{"compound": "fluorite-type LuH2", "method": "DFT-PBE", "length of lattice vector a [Å]": 5.018, "density ρ [g/cc]": 9.302, "average nearest-neighbor distance [Å]": 2.173, "minimum atomic pair distance r_min [Å]": 2.173, "lab value": "a = 5.033 Å (fluorite type), density 9.22 g/cm³ (fluorite)"}
{"compound": "monoclinic ordered GaP0.5As0.5", "space_group": "Cm", "method": "DFT-r2SCAN", "length of lattice vector a [Å]": 13.03, "length of lattice vector b [Å]": 3.930, "unit-cell edge length c [Å]": 6.807, "conventional-cell β [degrees]": 100.0}